{"compound": "single Cu adatom at an Mn-substituted B-type step of Cu(111), with every second edge atom replaced by Mn", "method": "transition-state theory on RPBE with PBEsol's prefactor", "remark": "the same calculation in r2SCAN+rVV10 missed its lab check on barriers; the added element's arrangement is assumed", "rate per path of hopping along the step's foot (25 °C) [s⁻¹]": 190000, "rate per path of hopping along the step's foot (100 °C) [s⁻¹]": 5e+06, "rate per path of hopping along the step's foot (250 °C) [s⁻¹]": 2.2e+08, "rate per path of hopping along the step's foot (400 °C) [s⁻¹]": 1.7e+09}
{"compound": "isolated Rh(ads) at step B (triangular microfacet) of Ru(0001)", "method": "transition-state theory on PBEsol", "remark": "the same calculation in r2SCAN+rVV10 missed its lab check on barriers", "rate per path of hopping along the step's foot (25 °C) [s⁻¹]": 160, "rate per path of hopping along the step's foot (100 °C) [s⁻¹]": 16000, "rate per path of hopping along the step's foot (250 °C) [s⁻¹]": 2.9e+06, "rate per path of hopping along the step's foot (400 °C) [s⁻¹]": 5.3e+07}